First-principles data

Task: estimate the DFT (PBEsol) result for AlAs2GaIn2Sb2 (Pmm2) (remark: doubtful: it includes the strain energy of another functional's geometry).
Answer: formation energy referenced to the Pmm2 phases of In2GaAlSb4 and In2GaAlAs4 25.01 meV atom⁻¹